Formula & Space group & Functional & Result \\
\hline
orthorhombic KCuSe2 & Pmmm & HSE06 with spin-orbit coupling & band gap by HSE06 with spin-orbit coupling 0.00 eV; topological band gap by HSE06 0.00 eV \\
tetragonal Li3Pd4Sb & I4/mmm & HSE06 with spin-orbit coupling & band gap by HSE06 with spin-orbit coupling 0.00 eV \\